underdense amorphous InGaZnO₄ of density 4.75 g/cm³, In atom (bonded to 5 O at 2.05 to 2.24 Å) (the higher in coupling of 2 such), pristine structure from quench run 3
functional: LAK on r2SCAN geometries
remark: such values missed their lab check, which had only other elements; a learned potential made the glass
¹¹⁵In NMR quadrupolar coupling parameter C_Q: 140 MHz